Q: What does DFT (r2SCAN) give for orthorhombic Mg2IrZn [Cmcm]?
A: The interband ε2 at 0.5 eV is 26, the interband ε2 at 0.75 eV is 21, the interband ε2 at 1 eV is 25, the interband ε2 at 1.25 eV is 23, the interband ε2 at 1.5 eV is 19 and the interband ε2 at 2 eV is 17.

Q: What does DFT (r2SCAN) give for hexagonal Sc4SnSiC2 [P-6m2]?
A: The interband ε2 at 3 eV is 10 and the interband ε2 at 5 eV is 7.3.

Q: What does DFT (r2SCAN) give for orthorhombic SrMg10Pd2 [Fmmm]?
A: The interband ε2 at 3 eV is 5.7 and the interband ε2 at 5 eV is 2.0.

Q: What does DFT (r2SCAN) give for orthorhombic CeFe3B2 [Cmmm]?
A: The interband ε2 at 0.5 eV is 52, the interband ε2 at 0.75 eV is 43, the interband ε2 at 1 eV is 36, the interband ε2 at 1.25 eV is 38, the interband ε2 at 1.5 eV is 32 and the interband ε2 at 2 eV is 23.

Task: estimate the DFT (r2SCAN) result for cubic Y2AgGa [Fm-3m].
Answer: interband ε2 at 3 eV 12 and interband ε2 at 5 eV 4.6

Q: What does DFT (r2SCAN) give for rhombohedral CaNiRh2Ga4 [R-3m]?
A: The interband ε2 at 0.5 eV is 49, the interband ε2 at 0.75 eV is 32, the interband ε2 at 1 eV is 31, the interband ε2 at 1.25 eV is 24, the interband ε2 at 1.5 eV is 20 and the interband ε2 at 2 eV is 14.

Task: estimate the DFT (r2SCAN) result for D022 VPt3 [I4/mmm].
Answer: interband ε2 at 0.5 eV 95, interband ε2 at 0.75 eV 62, interband ε2 at 1 eV 57, interband ε2 at 1.25 eV 51, interband ε2 at 1.5 eV 38 and interband ε2 at 2 eV 34

Q: What does DFT (r2SCAN) give for tetragonal Zr5Hg3 [P4/mmm]?
A: The interband ε2 at 0.5 eV is 58, the interband ε2 at 0.75 eV is 37, the interband ε2 at 1 eV is 34, the interband ε2 at 1.25 eV is 27, the interband ε2 at 1.5 eV is 25 and the interband ε2 at 2 eV is 19.